DFT results

- AlHf2Si2 in Immm, no. 71: GGA-PBEsol volume 16.4 Å³/atom
- Cd6S5Se in C222, no. 21, neutral missing Cd atom (next to 4 S), 24-atom simulation cell, with respect to the elemental phases: GGA-PBEsol (remark: doubtful) defect formation energy 3.97 eV